DFT results

| crystal | symmetry | case | theory | result |
|---|---|---|---|---|
| HfTa2Nb3C6 | P3m1 | - | rev-vdW-DF2 | electronic DOS in a window of about ±0.4 eV centered on the Fermi energy 0.324 states/eV per atom |
| CoPSrZn | P4/nmm, #129 | neutral P monovacancy, 32-site supercell | DFT-PBEsol | electronic DOS in a window of about ±0.4 eV centered on the Fermi energy 0.600 states/eV per atom; highest spin moment of any atom 0.000 μ_B |
| AlSiTa4 | P4/mcc, #124 | Ta-site W, 1 out of 16 | hybrid DFT (HSE06) | electronic DOS in a window of about ±0.4 eV centered on the Fermi energy 0.446 states/eV per atom |
| BaCaLaN2 | P2/m, #10 | - | rVV10 | electronic DOS in a window of about ±0.4 eV centered on the Fermi energy 0.307 states/eV per atom |